DFT results

Calculations on an O atom (in CHMnO2; bonded to C; accepting an H bond from O) of the adsorbed product of the step O-Mn(EtCp)* + HCOOH → O-Mn(O2CH)* + EtCpH (earlier: Mn(EtCp)2 binds at O-H and loses EtCp as EtCpH) on α-cristobalite SiO2(101) with 4.9 single silanols per nm² (coverage 0.61 per nm²) with r2SCAN ΔSCF on r2SCAN+rVV10 geometries (remark: its lab check passed, but had no case like this; the product may have lower forms) yield a core-level O 1s binding energy (from the vacuum level of the adsorbate-free surface, calibrated to one measured line) of 537.75 eV, a core-level O 1s binding-energy shift (relative to the substrate's own line) of -0.22 eV, an initial-state part of the O 1s shift (relative to the substrate's own line) of -0.33 eV and a final-state (screening) part of the O 1s shift (relative to the substrate's own line) of 0.11 eV.